Simulation summary

We ran LDA on La/MgS(2 ML)/GaP(110) and found that its electron barrier is 1.43 eV, its log10 of the density of mid-gap states is 13.27 per eV and cm², its work of separation is 1.44 J/m² and its pinning slope S is 0.26. When Zn on P on 2-plane AlP on GaP(110) is calculated with r2SCAN, the electron barrier is 1.19 eV. We ran r2SCAN on the Al contact on GaAs(110) with 3 monolayers of Si in between and found that its electron barrier is 1.28 eV. When the Pd-first type-A NiSi2 contact to 2.5 × 10²⁰ cm⁻³ doped Si with 1/3 monolayer of Al in atomic plane 1 is calculated with r2SCAN, the electron barrier is 0.718 eV, the Fermi level's depth in the slab's own bands is 0.00 eV, the log10 of the n-type contact resistivity is -8.24 Ω cm² and the log10 of the p-type contact resistivity is -9.06 Ω cm². When Y3Si5/Si (La first, In fraction 1/3 in plane 1, doping 2.5 × 10²⁰ cm⁻³) is calculated with PBE, the electron barrier is 0.386 eV, the work of separation is 2.64 J/m², the Fermi level's depth in the slab's own bands is 0.00 eV and the log10 of the p-type contact resistivity is -8.89 Ω cm². When Al/MgSe(2 ML)/GaAs(110) is calculated with PBE, the electron barrier is 1.38 eV, the log10 of the density of mid-gap states is 13.23 per eV and cm² and the work of separation is 0.922 J/m². When Ti/AlP(1 ML)/GaP(110) is calculated with r2SCAN, the electron barrier is 1.38 eV. When Ag/MgS(3 ML)/GaAs(110) is calculated with r2SCAN, the electron barrier is 1.38 eV. We ran PBE on Si(110) covered with 3 atomic planes of AlAs and topped with Ag and found that its electron barrier is 1.02 eV, its work of separation is 1.54 J/m² and its pinning slope S is 0.029. When the Ti contact on GaP(110) with 1 monolayers of Si in between is calculated with LDA, the electron barrier is 1.43 eV, the log10 of the density of mid-gap states is 14.07 per eV and cm² and the work of separation is 3.34 J/m². When Si(110) covered with 1 atomic planes of BeSe and topped with La is calculated with PBE, the electron barrier is 1.11 eV, the work of separation is 4.84 J/m² and the pinning slope S is 0.25. We ran r2SCAN on Al on Si(110) and found that its electron barrier is 0.919 eV. Experiment gives Al on Si a Schottky barrier for electrons of 0.7 eV (single crystal, (111) face, flat-band barrier, vacuum-cleaved surface, C/V).